amorphous InGaZnO4 (cooled at 270 K/ps), In atom (with a share of the trapped electrons; neighbours O at 1.99, 2.20 and 2.21 Å; nearest metal Zn at 2.53 Å; 4.02 Å from the defect) at interstitial H (charge -1; as a hydroxyl; nearest metals Zn at 2.1 Å, Ga at 2.3 Å, Ga at 2.5 Å, In at 2.9 Å and In at 3.2 Å) / LAK ΔSCF on r2SCAN geometries (remark: not checked against measurements; a learned potential made the glass; metals trap two of the electrons, and in HSE06 such forms are almost never as stable as charge +1; includes a lasting rearrangement of the glass; without the cell's charged background, about 0.2 eV higher per unit of positive charge) / In 3d core-level binding energy shift relative to the In average in the defect-free film: -0.10 eV